## Ag$_3$CuIn$_4$Te$_8$ [P-4], holes
HSE06+SOC results
peak thermoelectric power factor per relaxation time at room temperature: 5.3 ×10¹⁰ W/(m K² s)
peak thermoelectric power factor per relaxation time at 600 K: 14 ×10¹⁰ W/(m K² s)
peak thermoelectric power factor per relaxation time at 900 K: 23 ×10¹⁰ W/(m K² s)